According to HSE, NbHfTaC3 in Imm2, no. 44 (constrained to the VHfTaC3 lattice) has a density of states within about 0.2 eV of the Fermi energy of 0.226 states/eV per atom.